Computed values

We ran DFT-PBEsol on SrCu4Sn2 [I4/mcm, #140] and found that its modulus of rigidity is 36 GPa and its Young's modulus E is 95 GPa.
When Sr3Ge2N2 [P21/m, #11] is calculated with DFT-r2SCAN, the modulus of rigidity is 33 GPa and the Young's modulus E is 83 GPa.
We ran DFT-PBEsol on Ta4SiC2 [Cmcm, #63] and found that its modulus of rigidity is 124 GPa and its Young's modulus E is 322 GPa.
When Hf4Al3 [P6/mmm, #191] is calculated with r2SCAN+rVV10, the modulus of rigidity is 100 GPa and the Young's modulus E is 237 GPa.
We ran DFT-r2SCAN on K8Li8Pb7AlF48 [P312] and found that its modulus of rigidity is 12 GPa and its Young's modulus E is 32 GPa.
We ran r2SCAN+rVV10 on Gd2AgSi3 [Fddd, #70] and found that its modulus of rigidity is 65 GPa and its Young's modulus E is 160 GPa.
When PbCu2HgTeSe3 [Cm, #8] is calculated with r2SCAN+rVV10, the modulus of rigidity is 16 GPa and the Young's modulus E is 44 GPa.
We ran r2SCAN+rVV10 on Cd3In2Te6 [C2] and found that its modulus of rigidity is 14 GPa and its Young's modulus E is 36 GPa.
When orthorhombic perovskite TbCoO3 is calculated with r2SCAN+rVV10, the modulus of rigidity is 107 GPa and the Young's modulus E is 278 GPa.
When ZrTi16Fe15 [Fm-3m] is calculated with DFT-r2SCAN, the modulus of rigidity is 58 GPa and the Young's modulus E is 148 GPa.
We ran DFT-r2SCAN on Ge5Si11 [P1, #1] and found that its modulus of rigidity is 65 GPa and its Young's modulus E is 158 GPa.
When Cu3AsSe4 [P-43m, #215] is calculated with DFT-r2SCAN, the modulus of rigidity is 22 GPa and the Young's modulus E is 59 GPa. In the lab, Cu3AsSe4 (I-42m) shows a shear modulus of 25.2 GPa (298 K, ultrasound) and a Young's modulus of 70 GPa (298 K).